First-principles data

Within DFT (PBE), β-quartz silica (remark: doubtful: it includes the strain energy of another functional's geometry) is found to have a formation energy of -2.8 eV per atom. In experiments on SiO2 (α), the formation enthalpy is -910.7 kJ/mol (single crystal, 298.15 K, calorimetry).
Within RPBE, monoclinic Li2H2SeO5 (space group P21, no. 4) (remark: doubtful: it includes the strain energy of another functional's geometry) is found to have a formation energy of -1.2 eV per atom. Experimentally, Li2H2SeO5 (P21) has a formation enthalpy of -1420 kJ/mol (single crystal, 298.15 K, solution calorimetry).